## C on Si's site near the interface of SiO2 on 4H-SiC(11-20), 2.0 Å into the amorphous SiO2 from interface 2, at a site bonded to 1 C + 3 O
TASK results
remark: one site in one model; one charge is only metastable; includes a wider rearrangement of the stack; not converged with the cell's size; its depth differs with its charge; the same calculation in HSE06 missed its lab check
E(0/-1) − E_V in terms of the 4H-SiC valence band edge: 3.38 eV

## gas-phase protolysis Pt(CH3)CpI2 + HI → PtCpI3 + CH4
ωB97X-D3(BJ) results
d(Pt-C) for the reacting bond of reactant 1: 2.06 Å
Mayer bond order of the reacting Pt-C bond in the first reactant: 0.90
Pt partial charge in the first reactant (Hirshfeld scheme): 0.41 e
R_H–I (reacting bond in reactant 2): 1.61 Å
Mayer bond order (MBO) of the reactive H–I bond in the second reactant: 0.99

## cubic Al in Fm-3m, No. 225, randomly distributed substitutional Pt on Al sites, 12.0 defects per 100 lattice sites
r2SCAN on PBEsol geometries results
g(E_F), electronic density of states per atom at the Fermi level: 0.34 states/(eV atom)

## amorphous HfO2 with 6.7 F per nm², surface Hf atom (bonded to 4 O and 2 F, and to Cl of the adsorbate; 3.3 Å below the adsorbate-free surface's top heavy atom) beside reacted SiCl4 (split into Cl3Si (on O) and Cl (on Hf)), coverage 0.84 per nm²
PBEsol ΔSCF on r2SCAN+rVV10 geometries results
remark: its lab check passed, but had no case like this; one small patch, and a learned potential made the glass; the surface is metastable, as it has a lower form; its calibration, in a metal, may not carry over; other products may be lower; less sure for a transition metal in a compound
Hf 4f7/2 binding energy (referenced to the vacuum level of the adsorbate-free surface, calibrated to one measured line): 22.10 eV